Calculated properties

According to HLE17, a nanosheet of Cu$_2$HfSe$_3$ (space group P2$_1$/m) (number of layers: 1) has an ionization potential of 6.4 eV.
According to DD-r²SCANH, Se$_{S}$ in ZnPS$_3$ (space group R$\bar{3}$) (sublattice concentration 1/24) has a theoretical largest E$_g$ near the Fermi energy of 3.646 eV and a theoretical highest occupied to lowest unoccupied eigenvalue gap of 3.646 eV. In experiments on undoped ZnPS3 (C2/m), the optical gap is 3.4 eV.
At the DFT (PBEsol) level, neutral He$_{i}$ in K$_2$Pd$_3$Se$_4$ (space group Fddd) (calculated in a cell of 36 atoms) shows a theoretical largest E$_g$ near the Fermi energy of 0.723 eV and a theoretical highest occupied to lowest unoccupied eigenvalue gap of 0.723 eV.
At the HSE06 hybrid DFT level, Ta substituting for Hf in CaY2HfAs4 (space group P2/m) (1 in 4) shows an energy of substitution of 2.1 eV.
According to HSE06 hybrid DFT, the Mg$_3$Au$_2$In(101) surface (space group P4/mmm) (thickness t = 6.3 Å) (remark: doubtful: it includes the strain energy of another functional's geometry) has a surface energy per unit area of 0.9 J/m².
At the rev-vdW-DF2 level, TiAlTa$_2$C$_4$ (space group P2/m) shows an average DOS within approximately ±0.4 eV of the Fermi level of 0.226 states/eV per atom.
At the WC level, Al2In2SbTe3 (space group Imm2) (remark: doubtful: it includes the strain energy of another functional's geometry) shows a ΔH$_{mix}$ relative to In$_4$SbTe$_3$ (I4/mmm) and Al$_4$SbTe$_3$ (I4/mmm) of 14.67 meV/atom.
At the PBEsol+DMFT level, PdPtGe (space group P6$_3$mc) shows a theoretical band gap E$_g$ of 0.0 eV.
At the r2SCAN meta-GGA level, Mg4In3 (space group P63/m) shows an average DOS within approximately ±0.4 eV of the Fermi level of 0.392 states/eV per atom.
At the r²SCAN+rVV10 level, the Rb$_2$MnI$_6$(111) surface (space group Fm$\bar{3}$m) (thickness t = 6.4 Å) shows an electron affinity of 5.6 eV.
At the TM level, a sheet of CoSe2 (space group P-3m1) (1 layer) shows an E$_{vac}$ − E$_F$ of 5.5 eV.
According to DFT (PBEsol), the vacancy-ordered double perovskite Rb$_2$ZrCl$_6$(111) surface (thickness t = 17.5 Å) has an ionization potential of 6.9 eV.
According to r²SCAN-L, La$_3$GeN (space group P4/mbm) (remark: doubtful: it includes the strain energy of another functional's geometry) has a formation energy of -1.0 eV atom⁻¹.
According to HSE06 hybrid DFT, the CaMnRuGe$_2$(100) surface (space group I$\bar{4}$m2) (thickness t = 6.0 Å) (remark: doubtful: it includes the strain energy of another functional's geometry) has a surface energy per unit area of 1.4 J/m².
According to HSE06 hybrid DFT, Zn2GeSiAs4 (space group P1) (remark: doubtful: it includes the strain energy of another functional's geometry) has a formation energy of -0.2 eV atom⁻¹.
At the r2SCAN meta-GGA level, Ti$_5$Al$_2$CN$_2$ (space group R$\bar{3}$m) shows an average DOS within approximately ±0.4 eV of the Fermi level of 0.428 states/eV per atom.
At the r2SCAN meta-GGA level, W2MoAl3N6 (space group P3m1) (remark: doubtful) shows an average DOS within approximately ±0.4 eV of the Fermi level of 0.280 states/eV per atom.
According to r²SCAN+SOC, GaAl2As3 (space group Pmn21) has a theoretical band gap E$_g$ of 1.7 eV.
According to HSEsol, a thin (110)-oriented layer of ThIrBi (~7 Å thick, outermost Th replaced by Y) has a theoretical band gap E$_g$ of 0.0 eV.
At the HSE06 hybrid DFT level, a (100) film of CaMgPd (about 14 Å thick, with Cd for the outermost Mg) shows an E$_{vac}$ − E$_F$ of 3.8 eV.
According to N12, Au$_{Pd}$ in Ca$_3$PdAg$_2$ (space group P4/mmm) (sublattice concentration 1/4) has an average DOS within approximately ±0.4 eV of the Fermi level of 0.581 states/eV per atom.
At the DFT (PBEsol) level, a thin (100)-oriented layer of CrRh$_3$ (~8 Å thick, outermost Cr replaced by Pt) shows a mean NN distance of 2.542 angstrom, a thickness between the outermost atoms of 5.680 angstrom and a distance from a substituent to the closest unsubstituted atom of the slab of 2.669 angstrom.
At the r2SCAN meta-GGA level, InSn$_3$ (space group I4/mmm) shows an average DOS within approximately ±0.4 eV of the Fermi level of 0.505 states/eV per atom.
According to mBEEF, a thin (001)-oriented layer of SrNi$_2$In$_2$ (approximately 10 Å thick, indexed in the ordered unit cell, with Al on the outermost In sites) has an E$_{vac}$ − E$_F$ of 4.2 eV.
At the HSE06 hybrid DFT level, the CoPS(100) surface (space group P2$_1$/c) (thickness t = 10.7 Å) shows a theoretical minimum direct energy gap of 1.682 eV.
According to HSE06 hybrid DFT, S$_{O}$ (site 4 of 4) in BaPbZr$_2$O$_6$ (space group Cm) (sublattice concentration 1/18) (remark: doubtful: it includes the strain energy of another functional's geometry) has an energy of substitution of 3.6 eV.
At the DFT (PBEsol) level, MgIn$_2$As$_2$ (space group P6$_3$/mmc) shows a formation energy of -0.3 eV atom⁻¹.
At the optB86b-vdW level, the YScIrZn(110) surface (space group F$\bar{4}$3m) (thickness t = 9.5 Å) shows an E$_{vac}$ − E$_F$ of 3.5 eV.
At the GAM level, F$_{O}$ in pyrite-type CdO$_2$ (sublattice concentration 1/16) shows an energy of substitution of -2.0 eV.
According to DFT (PBEsol), La$_{Ba}$ in BaV$_3$O$_8$ (space group P2$_1$/m) (sublattice concentration 1/4) has an energy of substitution of 0.0 eV.
According to DFT (PBEsol), W$_3$MoC$_4$ (space group P$\bar{6}$m2) has an average volume per atom of 10 Å^3/atom.
At the HSE06 hybrid DFT level, the Sc$_4$Zr(110) surface (space group I4/m) (thickness t = 5.1 Å) shows an E$_{vac}$ − E$_F$ of 2.9 eV.